Computed values

According to DFT-PBE, ZrGe2N4 (R3m) has an electron band mass of 0.13 mₑ.

Experiment gives unstrained MnIrSb (C1_b half-Heusler, F-43m) a saturation moment per atom of 1.27 μB. At the revPBE level, half-Heusler MnIrSb (-1.2% uniaxial strain along [001]) shows a net spin moment of 1.0 μ_B/atom.